{"formula": "the reaction SiH3Cl* → SiH2Cl* + H* on Si-terminated IrSi(011) (axes b < a < c) precovered with 8.9 Cl per nm²", "case": "1.57 nm² cell", "xc": "r2SCAN+rVV10//rev-vdW-DF2", "remark": "the same calculation in rev-vdW-DF2 missed its lab check on clean surfaces' barriers; the saddle has no imaginary mode on a rigid slab; any barrier to entering the layer is left out; DFT didn't follow the whole path", "ETS relative to the gas-phase reactant [eV]": 0.28}
{"formula": "gas-phase ligand exchange NbH3Cp2 + Zn(C2H5)2 → NbH2(C2H5)Cp2 + ZnH(C2H5)", "xc": "transition-state theory with Eckart tunneling on PBE0-D3(BJ)//ωB97X-D3(BJ)", "remark": "not checked against measurements", "common logarithm of the high-pressure limiting rate coefficient in cm³ molecule⁻¹ s⁻¹ at 100 °C": -33.5, "common logarithm of the high-pressure limiting rate coefficient in cm³ molecule⁻¹ s⁻¹ at 200 °C": -29.7, "common logarithm of the high-pressure limiting rate coefficient in cm³ molecule⁻¹ s⁻¹ at 300 °C": -27.2, "common logarithm of the high-pressure limiting rate coefficient in cm³ molecule⁻¹ s⁻¹ at 400 °C": -25.4}
{"formula": "α-cristobalite SiO2(101) with 4.9 single silanols per nm²", "case": "O atom (in C4H9O2Sb; bonded to C and Sb; accepting an H bond from O; one of 2 alike) of the adsorbed product of the step O-Sb(OEt)2* + H → O-Sb(OEt)(OCHMe)* + H2 (earlier: Sb(OEt)3 binds at O-H and loses OEt as EtOH), coverage 0.61 per nm²", "xc": "PBEsol ΔSCF on r2SCAN+rVV10 geometries", "remark": "its lab check passed, but had no case like this; the product may have lower forms; less sure, as electrons probably drifted into a level that the hole pulls down", "EB(O 1s) (adsorbate-free surface E_vac = 0, calibrated to one experimental line) [eV]": 537.31, "binding energy offset of the oxygen 1s photoemission peak from the substrate's own peak [eV]": -0.63}
{"formula": "clean anatase TiO2(101)", "case": "Al atom (bonded to 3 Cl, and to O of the surface) of intact adsorbed AlCl3, adsorbed at an areal density of 0.86/nm²", "xc": "HSE06 ΔSCF on r2SCAN+rVV10 geometries", "remark": "not checked against measurements", "XPS chemical shift of Al 2p3/2 vs. Al bonded to 3 Cl in AlCl3(g) [eV]": -2.44}
{"formula": "cubic cobalt disilicide", "sg": "Fm-3m, #225", "case": "dissolved Hf, element-rich limits at μi = μi(pure element) or where a vacancy formation energy reaches zero, other compounds neglected", "xc": "DFT-r2SCAN", "remark": "this method missed its lab check; this route is in doubt", "Co-rich equilibrium activation enthalpy of diffusion via V_Co, with its most stable site as the zero of energy [eV]": 6.63, "Q (V_Co mechanism, equilibrium, Si-rich, from the most stable site) [eV]": 3.56}
{"formula": "cubic indium sesquioxide", "case": "Sn substituting for In neighboring an O-site vacancy, In site surrounded by 6 O atoms averaging 2.19 Å away, m_tot(q = +2) = 1 μB, m_tot(q = +1) = 0 μB", "xc": "HISS", "remark": "one charge is never the lowest (negative U); the pair isn't bound at some charges; this method missed its lab check", "charge-state transition level (+2/+1) referenced to the VBM [eV]": 2.64, "charge-state transition level (+2/+1) under the CBM [eV]": 0.91}
{"formula": "amorphous In-Zn oxide (In:Zn = 2:1)", "case": "O atom (bonded to 3 In at 2.04 to 2.09 Å) (the lower in coupling of 2 such), defect-free, quenched sample 3", "xc": "r2SCAN with semicore states", "remark": "such values missed their lab check; a learned potential made the glass", "¹⁷O QCC (C_Q) [MHz]": 5.04}
{"formula": "gas-phase dissociation MnCp(CO)2(CNMe) → MnCp(CO)2 + CNMe", "case": "CNMe: methyl isocyanide", "xc": "ωB97M-V//ωB97X-D3(BJ)", "remark": "not checked against measurements; the double hybrid and the other functionals disagree; a ground state's spin is unsure", "0 K bond dissociation energy [eV]": 1.80}
{"formula": "cubic aluminum", "sg": "Fm-3m, #225", "case": "randomly placed As atoms on Al sites, mean over directions with stationary atoms, 2.9 defects for every 100 sites of the host lattice", "xc": "PBEsol + Kubo-Greenwood", "residual (zero-temperature) resistivity [micro-ohm cm]": 4.7, "residual electrical resistivity normalized by defect concentration [μΩ cm per % of sites]": 1.6}
{"formula": "clean m-HfO2(-111)", "case": "reaction MeOH → OMe* + H* (dissociative adsorption), 1.31 nm² supercell", "xc": "r2SCAN+rVV10", "ΔZPE‡ relative to the adsorbed pre-reaction complex [eV]": -0.08, "ZPE contribution to the barrier height measured from the separated reactants [eV]": -0.06, "zero-point vibrational energy (ZPVE) correction to the adsorption energy prior to reaction [eV]": 0.02, "zero-point correction to the reaction energy from the separated reactants to the product [eV]": 0.02}
{"formula": "(2×1)-reconstructed Si(001) slab with the remaining surface sites capped by Cl atoms", "case": "reaction F* + H* → HF(g) (recombinative desorption) at the two atoms of one dimer (Si-F and Ge-H), 2.36 nm² supercell", "xc": "transition-state theory on r2SCAN+rVV10", "remark": "this method missed its lab check on barriers; the products lie above the transition state", "base-10 logarithm of the rate constant in s⁻¹ for crossing the activation barrier at 400 °C": -5.0, "base-10 logarithm of the rate constant in s⁻¹ for crossing the activation barrier at 600 °C": -0.8, "base-10 logarithm of the rate constant in s⁻¹ for crossing the activation barrier at 800 °C": 1.8, "base-10 logarithm of the rate constant in s⁻¹ for crossing the activation barrier at 1000 °C": 3.7}
{"formula": "reaction [Rh(H2O)6]³⁺ + C2H8N2 ⇌ [Rh(C2H8N2)(H2O)4]³⁺ + 2 H2O in aqueous solution", "case": "ligand, in any protonation state: ethylenediamine", "xc": "DLPNO-CCSD(T)/CBS//B3LYP-D4 plus ωB97M-V/SMD solvation with no outer waters", "remark": "the same calculation in ωB97M-V/SMD missed its lab check; the method's mean absolute error on like measurements is 9.5 log units", "binding constant expressed as log10 K at 25 °C": 36.5}
{"formula": "the gas-phase protolysis WO2(NH2)Cl + NH3 → WO2(NH2)2 + HCl", "xc": "PBE0-D3(BJ)//ωB97X-D3(BJ)", "remark": "the same calculation in ωB97M-V missed its lab check on activation energies; the saddle lies below the separated products", "enthalpy barrier at 298 K with respect to the free reactants on the singlet potential energy surface [kJ/mol]": 46.5}
{"formula": "the transition state of the gas-phase reaction Hf(CH3)2Cp2 + Si(OH)3(Si(OH)3) → Hf(Si(OH)3)(CH3)2Cp + Si(OH)3(cyclo[CHCHCHCHCH])", "case": "singlet path; second reactant: a molecular model of an oxygen vacancy, which is an Si-Si bond; surface modeled: silica", "xc": "ωB97X-D3(BJ)", "remark": "another of the model's groups binds in the highest saddle, which may lie too low", "distance between the Si and C atoms of the bond being made [Å]": 2.25, "MBO(Si···C) for the bond being formed": 0.48}
{"formula": "Sb-substituted GaAs (F-43m, As-site dopant fraction 6.25%, dopant concentration 1.4×10²¹ cm⁻³)", "case": "neutral dopants arranged periodically, fixed undoped r2SCAN cell, without spin-orbit interaction", "xc": "HSE06 on r2SCAN geometries", "remark": "not checked against measurements", "shift of the valence band maximum on doping, referenced to the host atomic cores [eV]": 0.080, "VBM spectral weight [%]": 97, "antimony character of the valence band edge [%]": 11, "dopant-induced CB edge shift (host-core reference) [eV]": 0.087, "conduction-band-edge spectral weight after doping [%]": 93, "Sb contribution to the conduction band minimum [%]": 1.8}
{"formula": "hexagonal Ta2AlC", "sg": "P63/mmc, #194", "case": "Mo substituting for Al", "xc": "PBEsol on r2SCAN geometries", "remark": "not checked against measurements", "defect formation energy of dissolved Mo, chemical potentials fixed by bulk Mo and bulk Al [eV]": 1.28}